Calculated properties

monoclinic hafnia in P2$_1$/c, oxygen–hafnium divacancy, on the O site with 3 Hf neighbours at a mean 2.08 Å, net spin 1 μB at charge -1 and 0 μB at charge -2 / r2SCAN (remark: one charge is never the lowest (negative U); the host also self-traps holes; such energies were too low in their lab check) / vertical photoionization energy (hole release from charge -1): 2.20 eV
Hf$_{0.5}$Zr$_{0.5}$O$_2$ (polar orthorhombic Pca2₁) doped with Sr on 6.25% of the cation sublattice and charge-balanced by vacancies on 3.12% of O sites, (001) film at +2% biaxial strain, one quasi-random Hf15Zr15Sr2O62 cell, single domain, axis 1 the long one and 3 along the polarization as counted from fluorite / r2SCAN+rVV10 / clamped-ion piezoelectric constant e33: 0.50 C/m² / internal-strain part of the piezoelectric constant e33: -2.49 C/m² / clamped-ion elastic constant C33: 396 GPa